PBEsol on HSE06 geometries predicts that a Cu dopant on a Sn site (Cu$_\text{Sn}$) in rutile SnO$_2$ (charge 0, spin 3/2, about C2v symmetry, nucleus: Sn with 6 O at 2.05 to 2.08 Å, 3.58 Å from the atom with the most spin, mean of 2 alike) (remark: the ground state is unsure; the isotropic part lacks core polarization) has an isotropic ¹¹⁹Sn hyperfine coupling constant A$_{iso}$ of -9.76 MHz and an axial component b of the tin-119 hyperfine tensor (A∥ = A$_{iso}$ + 2b) of -1.75 MHz.